DFT results

Within r2SCAN, with independent particles, BaPbTiNbO6 (#216) (gap: HSE06, wavelength: 236, period: 94, width: 28, height: 143) is found to have a n (film, λ = 236 nm) of 2.82 and a film extinction coefficient at 236 nm of 1.80.